At the r²SCAN+SOC level, 9R-barium ruthenium trioxide (shear strain of +3.6% between the [1-100] and [11-20] directions) shows a calculated VBM–CBM gap of 0.00 eV. At the rVV10 level, MoVS4 in Amm2 shows a calculated VBM–CBM gap of 0.00 eV. According to DD-RSH-CAM, IrRbKCsH6 in F-43m has a calculated VBM–CBM gap of 6.24 eV. According to HSE06, InTlCuAgSe4 in I-4 has a calculated VBM–CBM gap of 0.18 eV. According to WC, Ta4V3 in P6/mmm has a calculated VBM–CBM gap of 0.00 eV. At the HISS+SOC level, RuYLa2Sr in P4/mmm shows a calculated VBM–CBM gap of 0.00 eV. According to HSE06, TiCs2F4Cl2 in C2/m (under an applied pressure of 3 GPa) has a calculated VBM–CBM gap of 4.80 eV. At the HSE06 level, CuAu-ordered AlGaN2 (under an applied pressure of 5 GPa) shows a calculated VBM–CBM gap of 4.38 eV. At the SCAN level, Pd5InAs in P4/mmm shows a calculated VBM–CBM gap of 0.00 eV. According to LDA (VWN), W3Fe5 in P4/mmm has a calculated VBM–CBM gap of 0.00 eV. At the HSE06 level, CsGeSbI6 in P312 (at 1 GPa) shows a calculated VBM–CBM gap of 2.98 eV. At the HISS+SOC level, Pd2GeSb in Pmc21 (constrained to the Rh2GeSb lattice) shows a calculated VBM–CBM gap of 0.00 eV. As measured, unstrained AlTi2N (MAX phase, P63/mmc) has a band gap of 0 eV (a metal, no gap). At the MS-B86bl level, H-phase AlTi2N (+0.5% equibiaxial strain in (0001)) shows a calculated VBM–CBM gap of 0.00 eV. At the HSE06 level, fluorite-type PtSn2 in Fm-3m (+2.4% biaxial strain in the (110) plane, other dimensions held) shows a calculated VBM–CBM gap of 0.00 eV. According to r²SCAN0, CaAl2Si2-type BaMg2As2 in P-3m1 has a calculated VBM–CBM gap of 2.56 eV. At the LC-ωPBE level, nitrate of potash-III shows a calculated VBM–CBM gap of 10.84 eV. At the HSE06 level, Pt4V in I4/m shows a calculated VBM–CBM gap of 0.00 eV. In experiments on Pd2Si (P-62m), the band gap is 0 eV (a metal, no gap). According to MS1, dipalladium silicide in P4/nmm has a calculated VBM–CBM gap of 0.00 eV. According to HSE06, PtSn2Se6 in P-31m (+0.75% equibiaxial strain in (0001)) has a calculated VBM–CBM gap of 1.42 eV. At the HSE06 level, Sr2SeH2 in I4/mmm shows a calculated VBM–CBM gap of 3.13 eV. According to LDA, TlCdRbCl6 in P312 (constrained to the CsCdTlCl6 lattice) has a calculated VBM–CBM gap of 2.29 eV. At the PBEsol+DMFT level, Hf2MoRu in P4/mmm shows a calculated VBM–CBM gap of 0.00 eV. According to HSE06, Rb2SiF2Cl4 in C2/m has a calculated VBM–CBM gap of 5.89 eV. According to N12, InAuSTe in I212121 has a calculated VBM–CBM gap of 0.00 eV. In experiments on BP (F-43m), the band gap is 2.0 eV (298 K). According to HISS, wurtzite boron monophosphide has a calculated VBM–CBM gap of 2.05 eV. According to RS-DDH, SrPb5Te6 in C2/m (at 3 GPa) has a calculated VBM–CBM gap of 1.27 eV. According to LDA, PbZn2HgS4 in I-42m has a calculated VBM–CBM gap of 1.29 eV. At the MS2 level, AuNa2H5 in I4mm shows a calculated VBM–CBM gap of 1.10 eV. According to HSE12+SOC, Ti2NbC2N in P3m1 has a calculated VBM–CBM gap of 0.00 eV. According to MN12-SX, Al2BAs3 in P3m1 has a calculated VBM–CBM gap of 1.20 eV. As measured, InGaZnO4 (R-3m) has a band gap of 3.5 eV (single crystal). At the DSH level, indium gallium zinc oxide in R3m shows a calculated VBM–CBM gap of 4.10 eV. According to HSE12, Zn2MgS3 in P3m1 (under an applied pressure of 2 GPa) has a calculated VBM–CBM gap of 4.05 eV.